Calculated properties

Compound	Symmetry	System	Theory	Average volume per atom [Å3/atom]
monoclinic SnGeTe2	Pm, No. 6	+1% biaxial strain parallel to (001)	DFT (PBE)	31.8
In6AlSb7	R3	-2.4% biaxial strain in the (0001) plane	DFT (PBE)	34.3